DFT results

Compound & Symmetry & Theory & Incompressibility [GPa] \\
\hline
Hf2Te & P-3m1 & r²SCAN+D4 & 104 \\
Ti3CrFe2N & Fd-3m & DFT-r2SCAN & 190 \\
Co5Ni2In11 & No. 22 & DFT-r2SCAN & 91 \\
HfV6Te8 & P-3m1 & r²SCAN+rVV10 & 65 \\
ScPd2Ga & Fm-3m & DFT-r2SCAN & 142 \\
Au3GaO4 & P-1 & DFT-r2SCAN & 129 \\
Pd2InSb & No. 31 & DFT-r2SCAN & 106 \\
Fe5PdGa6 & No. 71 & DFT-r2SCAN & 139 \\